Computed values

* Al5P2As2Sb (R3m), at 3 GPa: DFT-PBEsol (remark: without LO-TO splitting) top zone-centre optical mode 463 cm⁻¹
* trigonal La2AgIn3 (P3m1), at a pressure of 1.5 GPa: DFT (r2SCAN) (remark: without LO-TO splitting) top zone-centre optical mode 159 cm⁻¹
* PtPdCd (C2/m), on the lattice of PtPdIn: PET-OMat-S (machine-learned potential) (remark: without LO-TO splitting) top zone-centre optical mode 177 cm⁻¹
* orthorhombic Ti2Mg (Cmcm), with the lattice vectors of Ti2In: DFT-PBEsol (remark: without LO-TO splitting) top zone-centre optical mode 317 cm⁻¹
* tetragonal SrPd2GeP (I4mm): PET-OMAD-S (machine-learned potential) (remark: without LO-TO splitting) top zone-centre optical mode 267 cm⁻¹
* trigonal Ta2WMoP4 (P3m1): DFT-PBEsol (remark: without LO-TO splitting) top zone-centre optical mode 445 cm⁻¹
* TiIrP (F-43m): DFT (r2SCAN) (remark: without LO-TO splitting) top zone-centre optical mode 294 cm⁻¹
* rhombohedral KYS2 (R-3m), (11-20) biaxial strain, ε = +1%: hybrid DFT (HSE06) (remark: without LO-TO splitting) top zone-centre optical mode 270 cm⁻¹
* tetragonal La2FeAlO6 (I4/m), (001) biaxial strain, ε = +3%: DFT-PBEsol (remark: not the ground state; without LO-TO splitting) top zone-centre optical mode 707 cm⁻¹
* tetragonal Al5As4Sb (I-4m2), +1% uniaxial strain parallel to [001]: DFT (r2SCAN) (remark: without LO-TO splitting) top zone-centre optical mode 384 cm⁻¹
* monoclinic Y4O4I3Br (Cm): HSE06+D3(BJ) (remark: without LO-TO splitting) top zone-centre optical mode 542 cm⁻¹
* tetragonal Fe2Pd3Au (P4/mmm): EAM (force field) (remark: without LO-TO splitting) top zone-centre optical mode 237 cm⁻¹